formula; space group; case; functional; remark; result
Pd2Tl; Pnma; r2SCAN structure, axes b < a < c; GGA-PBEsol; -; G/A (ballistic) across (111) 0.528 ×10¹⁵ S/m²
Sr2PbGe2; Cmmm, No. 65; r2SCAN structure, axes a < c < b; LAK; -; "G/A (ballistic) across (001) 0.306 ×10¹⁵ S/m²; G/A (ballistic) across (100) 0.311 ×10¹⁵ S/m²; G/A (ballistic) across (010) 0.230 ×10¹⁵ S/m²; G/A (ballistic) across (110) 0.318 ×10¹⁵ S/m²; G/A (ballistic) across (101) 0.358 ×10¹⁵ S/m²; G/A (ballistic) across (011) 0.315 ×10¹⁵ S/m²"
Ca2Pd2Cd; Immm, No. 71; r2SCAN structure, axes a < b < c; r²SCAN; -; G/A (ballistic) across (111) 0.578 ×10¹⁵ S/m²
L12 NbZn3; -; -; HSE06; not checked against measurements; "G/A (ballistic) across (001) 0.492 ×10¹⁵ S/m²; G/A (ballistic) across (110) 0.506 ×10¹⁵ S/m²; G/A (ballistic) across (111) 0.481 ×10¹⁵ S/m²; ballistic conductance per area, mean over all planes 0.502 ×10¹⁵ S/m²"